{"compound": "α-quartz SiO2(10-10) with 7.6 vicinal silanols per 100 Å²", "system": "etch step (*O)3SiF + HF(g) + HF(g) → (*O)2SiF2 + *OH + HF(g) (HF breaking the Si-O back bond, with a second HF as the proton's relay), computational cell spanning 1.31 nm² in the surface plane", "method": "transition-state theory on HSE06-D3(BJ)//r²SCAN+rVV10 with a ωB97M-V cluster correction", "remark": "r2SCAN+rVV10 missed its lab check on barriers; a lower path may exist; the reference surface relaxed to a lower form", "log10 of the rate constant in s⁻¹ for reaction from the adsorbed state at 25 °C": -27.4, "log10 of the rate constant in s⁻¹ for reaction from the adsorbed state at 250 °C": -10.7, "log10 of the rate constant in s⁻¹ for reaction from the adsorbed state at 600 °C": -1.8}